Computed values

When tetragonal MoAs (molybdenum monoarsenide) (P4/nmm, No. 129) is calculated with HISS (remark: without LO-TO splitting), the highest optical phonon frequency at Γ is 296 cm⁻¹. When trigonal SrLaAg$_2$Sn$_2$ (P-3m1, No. 164) (at the lattice parameters of SrLaAg$_2$Ge$_2$) is calculated with GGA-PBEsol, the ρ$_0$ × λ (∥ c) is 18.09 10⁻¹⁶ Ω m². We ran N12 on monoclinic Hg$_3$In$_3$As$_2$PSe$_3$ (Cm, No. 8) and found that its ΔE$_f$ is -0.19 eV/atom. When tetragonal Hf$_4$Fe (I4/m, No. 87) (external pressure of 6 GPa) is calculated with GGA-PBEsol, the min. optical phonon freq. at Γ (imag. as negative) is 47.80 cm⁻¹.